When CsHF (space group C2/m) is calculated with HSE06+BSE, the binding energy of the lowest direct exciton is 1.513 eV, the energy of the lowest bright exciton is 5.827 eV and the refractive index at 589 nm with excitons is 1.553.